Calculated properties

## HgSbTe2 (P-6m2), (11-20) surface, 10.3 Å thick
DFT-PBE results
vacuum work function: 4.40 eV

## CSi3 (P3m1), (11-20) surface, 8.5 Å thick
DFT (r2SCAN) results
vacuum work function: 4.88 eV

## HfMoFe2Sb2 (R3m), (11-20) surface, 8.4 Å film
RPBE+U results
remark: doubtful
vacuum work function: 4.02 eV

## TiN, (0 0 1) surface, 10.6 Å thick
DFT-PBEsol results
vacuum work function: 3.01 eV
measured: TiN (Fm-3m): work function 3.74 eV

## In2Ni3Sb2 (C2/m), (0 0 1) surface, 5.1 Å thick
DFT-PBE results
vacuum work function: 4.28 eV

## NbTaN2 (P-6m2), (11-20) surface, 4.4 Å thick
DFT (LDA) results
vacuum work function: 3.85 eV

## Sn2ZnNi (P-3m1), (11-20) surface, 6.2 Å thick
DFT (LDA) results
vacuum work function: 4.68 eV

## MoWSi4, (100) slab, thickness ≈ 8 Å, indexed as {001} in the underlying tetragonal cell
DFT (LDA) results
vacuum work function: 4.54 eV

## Co2NiSi6 (Immm), (1 0 0) surface, 5.7 Å thick
DFT-PBEsol results
vacuum work function: 4.95 eV

## PbMg (Pmma), (1 0 0) surface, 8.0 Å thick
DFT-PBEsol results
vacuum work function: 3.77 eV

## HfTiGeSi3 (C2), (100) surface, 4.3 Å film
DFT-PBEsol results
vacuum work function: 4.27 eV

## FeI2 (P-3m1), sheet, 1 layer
DFT-PBEsol results
vacuum work function: 4.82 eV